DFT results

r²SCAN run on Cu6Si (space group R-3m) finished: unscreened plasma energy of free electrons = 7.84 eV, least unscreened plasma energy over polarisations = 7.44 eV, lowest plasmon = 15.41 eV, plasmonic quality −ε1/ε2 at 633 nm = 0.97, sunlight absorbed by an opaque piece = 27 %, daylight through a 10 nm film = 39 %